DFT results

r²SCAN+rVV10 run on short-circuited Ru(0001)/wurtzite AlN(0001)/Ru(0001) capacitor, 8 cation planes thick, hcp Ru strained to fit the film, abrupt single-domain model, with 1/3 H added for each outermost cation at its top interface, polarized away from the top interface (remark: not checked against measurements; includes any change in the interface's reconstruction) finished: energy of H addition to the stoichiometric interface, relative to H2 at 0 K, uncorrected = 0.33 eV per H added